2H-copper indium oxide(11-20) slab, t_film = 5.0 Å by PBEsol+D3 (remark: doubtful: it includes the strain energy of another functional's geometry) -> surface energy per unit area 1.30 J m⁻²
BaNi2As2(001) slab (space group C2/m), t_film = 11.7 Å by GGA-PBEsol -> nearest-neighbor distance averaged over all atoms 2.481 angstrom, slab thickness d between the centres of the outermost atoms 10.66 angstrom, shortest interatomic distance 2.255 angstrom
ordered AlAs0.25P0.75 (space group P-43m) by PET-OMat-S (machine-learned potential) -> mean atomic volume 21.5 Å³ per atom
TiSi3O8 (space group P2/m) by HSE03 -> computed max. energy gap near EF 2.564 eV, computed energy of the lowest unoccupied state relative to the highest occupied state 2.564 eV
gallium monoselenide (GaSe), point defect As_Se in a sheet, doped with 5.56% arsenic by HSE06@PBE -> E_vac − E_CBM 5.33 eV
ordered Sn0.25Si0.25Ge0.5(11-20) slab (space group P3m1), H-capped slab of thickness 6.2 Å by GGA-PBEsol -> nucleus-to-nucleus film thickness excluding hydrogen atoms 4.284 angstrom, minimum pair distance r_min (H atoms omitted) 2.402 angstrom
Al2PAs (space group R3m), Zn substituting for Al (next to 3 As and 1 P), 1 in 16 by GGA-PBE -> unit cell dimension a 3.958 angstrom, c-axis lattice parameter 39.16 angstrom, average distance from the dopant site to its 4 nearest neighbors 2.447 angstrom, atomic volume change ΔΩ/Ω0 -0.143 %
Na6SbPS8 (space group P-4) by r²SCAN+D3(BJ) -> electron effective mass 0.65 m₀
fcc elemental ruthenium, point defect Co_Ru, 1 out of 27 by GGA-PBEsol -> unit cell dimension a 3.757 angstrom, average distance from the dopant site to its 12 nearest neighbors 2.645 angstrom, atomic volume change ΔΩ/Ω0 -0.827 %
CsSrI2Cl (space group Pm) by GGA-PBE -> ρ 3.500 g/cm^3, nearest-neighbor distance averaged over all atoms 3.196 angstrom, unit cell dimension a 6.555 angstrom, b-axis lattice constant 5.625 angstrom, c-axis lattice parameter 6.561 angstrom, interaxial angle β in the conventional cell 90.61 degrees
PtCu4(001) slab (space group Immm), t_film = 6.6 Å by GGA-PBE -> computed electronic band gap 0.00 eV
Ga4B2Sb5P (space group P1) by r²SCAN (remark: doubtful: it includes the strain energy of another functional's geometry) -> formation energy from the elements 0.01 eV atom⁻¹
NaSnSb(10-10) slab (space group P6_3mc), t_film = 3.7 Å by GGA-PBEsol -> ionisation energy 4.62 eV
NbReSi (space group P-62m), (10-10) surface, 5.9 Å film by GGA-PBEsol -> work function Φ 4.53 eV
zinc-blende GaN (space group F-43m), (110) surface, 6.4 Å film by GGA-PBE -> ionisation energy 5.79 eV [measured: GaN (P63mc): ionisation energy = 7.5 eV (p-type; sum of electron affinity and band gap)]
β-Si3N4 (space group P63/m), (0001) surface, 7.3 Å film by vdW-DF-cx -> E_vac − E_CBM 3.94 eV [measured: Si3N4 (amorphous): electron affinity = 2.1 eV]
niobium iron antimonide half-Heusler by r²SCAN+rVV10 -> computed lowest direct band-gap energy E_dir 1.412 eV
Ti4Si3Ge (space group Fmmm) by r²SCAN -> density of electronic states g(E) within roughly 0.4 eV on either side of the Fermi level 0.565 states/eV per atom
CrSeTe (space group P3m1), sheet, 1 layer by GGA-PBEsol (remark: doubtful: it includes the strain energy of another functional's geometry) -> formation energy from the elements -0.26 eV atom⁻¹
ordered In0.25Al0.75(110) slab (space group Pmmm), t_film = 4.8 Å by PET-OMat-S (machine-learned potential) -> surface energy per unit area 0.58 J m⁻²
ZrTiN (space group Cmmm) by PET-OMAD-S (machine-learned potential) (remark: without LO-TO splitting) -> ω_max(Γ) 587 cm⁻¹
ordered Sn0.5Ge0.5(11-20) slab (space group P6_3mc), H-capped slab of thickness 8.6 Å by GGA-PBEsol -> computed lowest direct band-gap energy E_dir 1.115 eV
TaWS3Se, freestanding sheet by LDA (remark: doubtful) -> density of electronic states g(E) within roughly 0.4 eV on either side of the Fermi level 0.461 states/eV per atom
Y2AsBr3 (space group P4/mmm), point defect Se_As, 1 out of 4 by GGA-PBEsol -> substitutional energy -1.80 eV
WGeSi (space group I4mm), neutral point defect Ge_Si, supercell size: 27 atoms by GGA-PBEsol -> mean outward relaxation of the nearest neighbours around the defect 0.019 angstrom, greatest distance moved by any host atom 0.023 angstrom
InAl2As3 (space group I-4m2), (100) surface, 4.1 Å film by revPBE (remark: doubtful: it includes the strain energy of another functional's geometry) -> surface energy per unit area 0.45 J m⁻²
ε-iron monosilicide(001) slab (space group P2_13), t_film = 4.4 Å by GGA-PBEsol (remark: doubtful) -> work function Φ 4.74 eV
Sc2TiSiO7 (space group Cm) by revTPSS -> computed electronic band gap 4.30 eV
ordered Sn0.25Ge0.5Si0.25O2 (space group C2/m), point defect Ga_Sn, 1 out of 4 by LDA (remark: doubtful: it includes the strain energy of another functional's geometry) -> substitutional energy 0.19 eV
SnGe2Se2Te (space group P3m1), (11-20) surface, 4.2 Å film by HSE06@PBE -> computed electronic band gap 1.54 eV
Zr3CN2(010) slab (space group Immm), t_film = 9.2 Å by r²SCAN (remark: doubtful: it includes the strain energy of another functional's geometry) -> surface energy per unit area 1.53 J m⁻²
Be3Ni (space group I4/mmm), neutral point defect H_i, supercell size: 36 atoms by r²SCAN -> density of electronic states g(E) within roughly 0.4 eV on either side of the Fermi level 0.223 states/eV per atom